First-principles data

Compound  System  Method  Remark  Result
ring opening of SiF₂O(SiH₂O)₂, a cluster model of strained SiO₂, by HF₂⁻ in aqueous solution at the Si–O bond of SiF₂-O  3 extra explicit H2O, [etchant] = 1 M, associative pathway  LC-ωPBE-D3(BJ)/SMD//B3LYP-D4  this method missed its lab check  ΔG(separated reactants → adduct IM3) at 25 °C 11.3 kJ/mol; Gibbs free energy of TS4 (Si–O cleavage and H transfer) relative to the separated reactants at 25 °C 18.1 kJ/mol; free energy of the product complex with respect to the isolated reactants at 25 °C -25.7 kJ/mol
Mg and Ti co-doped wurtzite GaN (4.17% and 4.17% of cation sites, respectively)  zero stress, one Ga₄₄Mg₂Ti₂N₄₈ special quasirandom structure (SQS)  LDA  the same calculation in r2SCAN+rVV10 missed its lab check  εxx^∞ (x ⊥ c) 5.78; ε∞ parallel to c 5.98